DFT results

According to ωB97X-D3(BJ), gaseous LuI (name: lutetium monoiodide) has a zero point energy (ZPE) of 0.013 eV and an ω$_e$ of 202 cm^-1.
According to r²SCAN, an O atom (neighbours Ga at 1.88 Å (which has 3 O), In at 2.15 Å (6 O), In at 2.16 Å (5 O); 2.87 Å from the defect) at an O vacancy (charge +1; the missing O was bonded to 1 In and 2 Ga; nearest metals Ga at 1.8 Å, In at 2.0 Å, Ga at 2.2 Å, Zn at 3.4 Å and In at 3.6 Å) in amorphous In-Ga-Zn-O (In:Ga:Zn = 2:1:1) (remark: not checked against measurements; a learned potential made the glass; this form is never the stable one in HSE06) has a ¹⁷O Fermi contact term of -48.6 MHz, a smallest-magnitude ¹⁷O A-tensor principal component of -40.6 MHz, an oxygen-17 principal hyperfine parameter A of intermediate magnitude of -41.0 MHz and a principal value of A(¹⁷O) with the largest magnitude of -64.3 MHz.
At the PBEsol + a Boltzmann size-effect model level, SrPt$_3$Al$_2$ (space group P6/mmm) ((0001) surface orientation, [11-20] transport direction, no grain boundaries, purely diffuse surface scattering) (remark: not checked against measurements; its bulk resistivity comes from a calculation that missed its lab check; the lattice has imaginary phonons at 295 K in one or more functionals) shows a 295 K resistivity of a square nanowire, 5 nm × 5 nm cross-section of 73.0 μΩ-cm, a 295 K resistivity of a square nanowire, 10 nm × 10 nm cross-section of 52.1 μΩ-cm and a 295 K resistivity of a square nanowire, 20 nm × 20 nm cross-section of 40.1 μΩ-cm.
According to r2SCAN+rVV10//rev-vdW-DF2, *CH$_2$ICHO → *CH$_2$ICO + *H over Ru(0001) (remark: the same calculation in rev-vdW-DF2 missed its lab check; a reactant or product has no intact minimum; further bonds break past the saddle) has an activation barrier relative to the adsorbed reactant of 0.12 eV and a transition-state energy relative to the gas-phase reactant of -2.36 eV.